Computed values

| crystal | functional | d-band center [eV] | lowest energy of exchange with the subsurface layer [eV] | ΔE_ads(CO) [eV] | M-CO stretch of top-site CO [cm^-1] | C–O stretching mode of atop-bound CO [cm^-1] |
|---|---|---|---|---|---|---|
| Pt supported on Re-covered Ru(0001) at 190°C under an external strain of −0.2% | VASP (RPBE) | -2.75 | 1.08 | -0.889 | 445 | 2069 |